At the HSE06 level, Ca(VO)2(PO4)2 (Fdd2) (temperature: 600) shows a relative weight of the four-phonon channel in the scattering of phonons that carry heat, from HSE06-based Boltzmann transport at 600 K of 28.3 % and a phonon mean free path at 50% cumulative lattice thermal conductivity at 600 K (BTE, HSE06) of 8.3 nm.